Simulation summary

With r2SCAN+SOC, we obtain for rhombohedral FePd₂Ag [R3m, No. 160] a m_orb(Fe) for M ∥ c of 0.077 Bohr magnetons and a local orbital moment on Fe for spin quantisation along the a axis of 0.049 Bohr magnetons. Calculations on FeCu4 [R-3m] with r2SCAN+SOC yield a m_orb(Fe) for M ∥ c of 0.060 Bohr magnetons and a local orbital moment on Fe for spin quantisation along the a axis of 0.046 Bohr magnetons.